First-principles data

One NH3 molecule in SiO2 in non-crystalline form (at one cell's lowest site, centred 2.48 Å from the nearest atom of the undisturbed glass, closest contact N to Si 2.03 Å, at rest) was studied in r2SCAN+rVV10 (remark: a learned potential made the glass), where its rigid-host harmonic ω_max of the guest equals 3510 cm^-1, its 2nd largest harmonic wavenumber of the guest species with the host immobilized equals 3500 cm^-1, its 3rd highest harmonic frequency from the guest-only partial Hessian equals 3400 cm^-1, its 4th highest harmonic frequency of the guest (host atoms fixed) equals 1630 cm^-1, its 5th highest harmonic frequency of the guest (host atoms fixed) equals 1620 cm^-1 and its 6th highest harmonic frequency of the guest (host atoms fixed) equals 1300 cm^-1.